DFT results

* CoSi2 (110)/rhombohedral LaAlO3 (11-20) junction: r2SCAN+rVV10 (remark: this method failed a lab check: work of separation) work of separation W_sep 1.89 J m⁻²
* TiSi (001)/MgF2 (110) junction: r2SCAN+rVV10 (remark: this method failed a lab check: work of separation) work of separation W_sep 0.98 J m⁻²
* YSi (010)/ZnGeO3 (0001) junction: r2SCAN+rVV10 shortest distance across the interface 2.37 Å, interface dipole Δ -0.52 eV
* Pd (001)/rock salt-type ScN (001): r2SCAN+rVV10 (remark: this method failed its lab check) work of separation W_sep 1.97 J m⁻², work of adhesion Wad (at most 2γ_metal) 1.97 J m⁻², contact angle 93 deg
* P-3m1 Er2O2Se(01-11) on P4/nmm BiOF(001): r2SCAN+rVV10 with HSE06 band edges (remark: 4f levels left out) VBO (Er2O2Se relative to BiOF) 2.91 eV
* crystalline ZrN on amorphous Al2O3 with 4.5 O/nm² between them: r2SCAN (remark: a learned potential made the glass) work function of the metal surface exposed by separating the interface 5.164 eV
* film of ScAg4 on c-BN (110): r2SCAN with HSE06 band edges (remark: this method failed its lab check) barrier height ΦBn 2.43 eV, barrier height ΦBp 3.35 eV
* BeS (110) with a NbP (101) overlayer: r2SCAN+rVV10 with HSE06 band edges (remark: this method failed a lab check: a barrier's change between two metals on one substrate) barrier height ΦBn 1.19 eV, barrier height ΦBp 2.89 eV